Simulation summary

Crystal; Space group; System; Method; Remark; Result
a-Si:H with 10 at.% H (H12Si108 model); -; reaction Si-Si + HF → Si-F + H-Si of one molecule with one Si-Si bond, at one 2.43 Å bond picked for a low product, with the attacked Si bonded to 4 Si, and the leaving Si to 4 Si at angles of 62°, 91° and 119° to the bond; PBE0-D3(BJ) on r²SCAN+rVV10 geometries; "not checked against measurements; a learned potential made the glass; some cells of the glass have a lower form"; energy of the molecule beside the bond before it reacts (relative to the free gas and the empty glass) 0.03 eV
non-crystalline In–Ga–Zn oxide with [In]:[Ga]:[Zn] = 4:1:1; -; "O atom (bonded to 4 In; 3.62 Å from the defect) at interstitial H (charge -1; as a hydroxyl; nearest metals In at 2.4 Å, Zn at 2.5 Å, In at 2.5 Å, In at 2.8 Å and In at 2.9 Å)"; r²SCAN; "such values missed their lab check; a learned potential made the glass; metals trap two of the electrons, and in HSE06 such forms are almost never as stable as charge +1; includes a lasting rearrangement of the glass"; "quadrupole coupling C_Q of ¹⁷O 2.70 MHz; field-gradient asymmetry η 0.66"
S substituting for Ru at the Σ7 (321)[-111] symmetric tilt grain boundary in CsCl-type RuAl; -; one solute atom per 1.00 nm²; GGA-PBEsol; not checked against measurements; Rice-Wang change in the work of separation per solute atom (negative if embrittling) (solute left where the cleavage finds it) -1.58 eV
amorphous indium gallium oxide with an atomic In:Ga ratio of 1:1; -; "O atom (bonded to 1 In and 2 Ga; 3.64 Å from the defect) at an O vacancy holding one H (charge +1; as H on metal; the missing O was bonded to 4 In; nearest metals In at 2.2 Å, In at 2.3 Å, In at 2.4 Å, In at 2.5 Å and In at 3.7 Å)"; r²SCAN; "such values missed their lab check; a learned potential made the glass"; "quadrupole coupling C_Q of ¹⁷O 4.52 MHz; field-gradient asymmetry η 0.06"
Pd lattice-matched in-plane to an Pt(110) substrate; -; 1 ML film; r²SCAN+rVV10; the slab's magnetism may be an artefact; "work function 4.87 eV; shortest distance from the first layer to substrate Pt 2.69 Å; Bader charge per atom of the first layer 0.08 e; magnitude of the top layer's Hirshfeld spin moment per atom 0.11 μB; top layer's d-band centre relative to the Fermi level -1.91 eV"
MoO2Cl2 on fluorinated r-TiO2(110) with terminal and bridging F densities of 5.2 and 5.2 nm⁻²; -; associative (non-dissociative) adsorption at 0.87 nm⁻²; rev-vdW-DF2//r²SCAN+rVV10; "not checked against measurements; depends on the slab's thickness; the surface is metastable, as it has a lower form"; adsorption energy (negative if bound) -0.31 eV
α-cristobalite SiO2(101) with 4.9 single silanols per nm²; -; "etch step (*O)2HfF2 + HF(g) → (*O)HfF3 + *OH (HF breaking the Hf-O back bond; once the site has reacted with 1 HF; Hf in place of the reacting Si atom; the site also has a dative bond to *OH), 1.63 nm² cell"; r²SCAN+rVV10; "this method missed its lab check on barriers; the saddle covers only part of the step"; "activation barrier (from the adsorbed state) 0.24 eV; transition-state energy (relative to the separated reactants) -0.54 eV; reverse barrier (from an intermediate) 0.29 eV; overall barrier (largest rise from any state to a later one) 0.24 eV"
O vacancy with 2 added H atoms near the amorphous Al2O3/amorphous InGa3Zn2O8 interface; -; within non-crystalline InGa3Zn2O8, 1.1 Å from interface no. 1; r²SCAN; "one site in one model; a lower structure may be missing; includes a wider rearrangement of the stack; not checked against measurements"; "binding energy (positive if bound) relative to 2 free H atoms (charge +2 before and after) 5.24 eV; binding energy (positive if bound) relative to 2 free H atoms (Fermi level at the CBM of amorphous InGa3Zn2O8) 5.24 eV"
reaction Ru(CH2CHCHCH2)(PhEt)* → Ru(CH2CHCHCH)(PhEt)* + H* on Ru(0001); -; PhEt: ethylbenzene; RPBE//rev-vdW-DF2; this method puts whole depositions too far uphill; reaction energy (each species adsorbed separately) -1.14 eV
clean Si0.75Ge0.25(001) surface with (2×1) periodicity; -; reaction BH3(g) → BH2* + H* (dissociative adsorption) at the two atoms of one dimer (bare Si and bare Si), 2.41 nm² simulation cell; HSE06-D3(BJ)//r²SCAN+rVV10; "r2SCAN+rVV10 missed its lab check on barriers; one random arrangement of the alloy"; "activation barrier (from the adsorbed state) 0.10 eV; transition-state energy (relative to the separated reactants) -2.03 eV; reverse barrier 0.01 eV"
gas-phase electron-impact dissociative ionization e + POF3 → PF3⁺ + O + 2e; -; -; B2GP-PLYP-D3(BJ)//ωB97X-D3(BJ); not checked against measurements; thermochemical threshold energy at 0 K 16.76 eV
gas-phase ion-pair formation e⁻ + n-C6H14 → nBu⁺ (rearranged) + C2H5⁻ + e⁻; -; parent molecule: hexane; B2GP-PLYP-D3(BJ)//ωB97X-D3(BJ); not checked against measurements; thermochemical threshold energy at 0 K 11.00 eV
product-side complex along the gas-phase abstraction path from WCl5 + SiH3 to WCl4 + SiH3Cl; -; spin triplet; ωB97X-D3(BJ); -; "W-Cl distance (bond that the reaction breaks) 2.65 Å; W-Cl Mayer bond order (bond that the reaction breaks) 0.32; Si-Cl distance (bond that the reaction forms) 2.10 Å; Si-Cl Mayer bond order (bond that the reaction forms) 0.95"
monoclinic HfO2; P21/c; Cr replacing Hf, overall spin moment 1 μB when the defect charge is +1, 2 μB when it is 0; HSE; such values missed their lab check; emission width at 0 K (electron capture at charge +1) 0.55 eV
cubic Ir; Fm-3m; substitutional Hf on the Ir site at the 1/2⟨110⟩ 60° dislocation, b = 1/2⟨110⟩, line direction ⟨110⟩, slip plane (111), defect spacing of 8.1 Å along the line; GGA-PBEsol; the same calculation in r2SCAN missed its lab check in other metals; binding energy to the dislocation (positive if they attract) 0.97 eV
MoH2(cyclo[CCHCHCHCH])Cp adsorbed on Si-terminated hexagonal MoSi2(10-11); -; -; RPBE//rev-vdW-DF2; the same calculation in rev-vdW-DF2 missed its lab check; formation energy (against Mo(s), CH4(g) and H2(g)) 12.54 eV
gaseous tBuNHNH2; -; name: tert-butylhydrazine; CCSD(T)//ωB97X-D3(BJ); -; "vertical ionization energy 9.01 eV; adiabatic ionization energy 7.33 eV"
gaseous Rh(NH3); -; name: amminerhodium; r²SCAN-D4//ωB97X-D3(BJ); "not checked against measurements; more diffuse functions might bind the anion more; the ion is at best metastable; a dipole-bound anion wouldn't show in this basis"; adiabatic electron affinity 0.41 eV
single Mo atom on bicrystalline freestanding monolayer h-BN, 21.8° tilt boundary, 5-7 ring structure with N-N bonds; -; -; rev-vdW-DF2 on r²SCAN+rVV10 geometries; "the same calculation in r2SCAN+rVV10 missed its lab check; the highest hop lies on one face, not in the crossing"; "energy relative to the free atom (at the transition state for passing through) 0.39 eV; energy relative to an adatom on the pristine sheet (at the transition state for passing through) 0.65 eV"
3C-SiC; F-43m; interstitial Al, charge +3; GGA-PBEsol; -; "distance from Al to C (the 4 nearest C) 1.89 Å; stretching force constant between Al and C (the 4 nearest C) 12.1 eV/Å²; distance from Al to Si (the 6 nearest Si) 2.37 Å; stretching force constant between Al and Si (the 6 nearest Si) 9.3 eV/Å²"
CuInP2S6-type monolayer of CuInP2Se6; -; uniform polarization reversal at fixed lattice, starting with the dipole pointing up, s is the path length over all atoms; r²SCAN+rVV10; not checked against measurements; "height of the mobile cation above the layer's middle at s = 0.28 Å 1.04 Å; height of the mobile cation above the layer's middle at s = 0.55 Å 0.78 Å; height of the mobile cation above the layer's middle at s = 0.83 Å 0.52 Å; height of the mobile cation above the layer's middle at s = 1.09 Å 0.27 Å; height of the mobile cation above the layer's middle at s = 1.38 Å 0.00 Å"
TiO2:B,F (rutile, 1 B_Ti + 1 F_O in 8 f.u.); -; relaxed to zero stress, lowest-energy configuration sampled, SG P1; r²SCAN+rVV10; not checked against measurements; "share of O in the valence band edge 0.94; share of Ti in the conduction band edge 0.95"
gaseous GeOI⁺; -; singlet, rearranged, cation of: iodooxogermanium; ωB97X-D3(BJ); -; "harmonic wavenumber (mode 1 of 3 in ascending order) 143 cm-1; harmonic wavenumber (mode 2 of 3 in ascending order) 585 cm-1; harmonic wavenumber (mode 3 of 3 in ascending order) 745 cm-1"
clean Si(001)-(2×1) surface; -; "reaction SiH2Br2(g) → SiH2Br* + Br* (dissociative adsorption; the two halves go to the two atoms of one dimer) at whichever two nearby dimer atoms give the lowest path (bare Si and bare Si), 2.36 nm² simulation cell"; transition-state theory on r²SCAN+rVV10; this method missed its lab check on barriers; "log10 of the rate of crossing the barrier in s⁻¹ (from the gas at 1 Torr, per free site, 400 °C) 4.0; log10 of the rate of crossing the barrier in s⁻¹ (from the gas at 1 Torr, per free site, 600 °C) 3.3; log10 of the rate of crossing the barrier in s⁻¹ (from the gas at 1 Torr, per free site, 800 °C) 2.9; log10 of the rate of crossing the barrier in s⁻¹ (from the gas at 1 Torr, per free site, 1000 °C) 2.6; log10 of the rate constant of crossing the barrier in s⁻¹ (from the adsorbed state, 400 °C) 11.8; log10 of the rate constant of crossing the barrier in s⁻¹ (from the adsorbed state, 600 °C) 11.9"